First-principles data

r2SCAN gives neutral $\mathrm{Ru_{Ir}}$ in tetragonal RuIrO$_{4}$ in P-42$_{1}$m (24-atom supercell, elemental reference states) (remark: doubtful) an E$_{form}$ of -0.8 eV.
LDA gives neutral $\mathrm{V_{As}}$ (site 3 of 3) in monoclinic ordered AlP$_{0.5}$As$_{0.5}$ in Cm (48-atom supercell, elemental reference states) (remark: doubtful: it includes the strain energy of another functional's geometry) an E$_{form}$ of 4.1 eV.
LDA gives a neutral Mo vacancy in W2MoSi6 in C222 (36-atom cell, from the pure elements) (remark: doubtful: it includes the strain energy of another functional's geometry) an E$_{form}$ of 2.9 eV.
MACE-MPA-0+D3(BJ) (machine-learned potential) gives neutral $\mathrm{Nb_{i}}$ in orthorhombic ScPb$_{2}$NbO$_{6}$ in Amm2 (30-atom supercell, elemental reference states) an E$_{form}$ of 2.7 eV.